DFT results

Task: estimate the optB86b-vdW result for Pt2CuAl (space group P4/mmm).
Answer: density of states within about 0.2 eV of the Fermi level 0.193 states/eV per atom and mean Fermi velocity 5.991 10⁵ m/s

Task: estimate the WC result for TaRu (space group No. 59) (lattice parameters set to MoRu values).
Answer: density of states within about 0.2 eV of the Fermi level 1.165 states/eV per atom and mean Fermi velocity 3.833 10⁵ m/s

Q: What does vdW-DF3-opt2 give for NbMo (space group No. 65)?
A: The density of states within about 0.2 eV of the Fermi level is 0.614 states/eV per atom, the mean Fermi velocity is 7.758 10⁵ m/s, the Drude plasma energy (mean over directions) is 8.250 eV and the resistivity times mean free path, ρλ (mean over directions) is 6.345 10⁻¹⁶ Ω m².

Task: estimate the PBEsol result for Sr2CaAu (space group Amm2).
Answer: density of states within about 0.2 eV of the Fermi level 0.706 states/eV per atom, mean Fermi velocity 3.435 10⁵ m/s, shear modulus (Hill average) 11.52 GPa, Young's modulus (Hill average) 29.44 GPa, Drude plasma energy (mean over directions) 2.742 eV and resistivity times mean free path, ρλ (mean over directions) 28.63 10⁻¹⁶ Ω m²

Task: estimate the LAK result for La2Cu4Zn2GaSn (space group No. 21).
Answer: density of states within about 0.2 eV of the Fermi level 0.560 states/eV per atom

Task: estimate the MGGAC result for Zn2Cu (space group P4/nmm) (-1.2% biaxial strain in the (001) plane).
Answer: density of states within about 0.2 eV of the Fermi level 0.207 states/eV per atom

Q: What does rVV10 give for Hf3S3Se2Te (space group No. 156)?
A: The density of states within about 0.2 eV of the Fermi level is 0.207 states/eV per atom.

Q: What does PBEsol give for Zn7Al (space group No. 187)?
A: The density of states within about 0.2 eV of the Fermi level is 0.260 states/eV per atom.